La2TiVN5 (space group Cmc21)
functional: DFT (r2SCAN)
bulk modulus: 142 GPa

CrGe2F6 (space group C2/c)
functional: r²SCAN+U+rVV10
mean electron mass: 6.70 m_e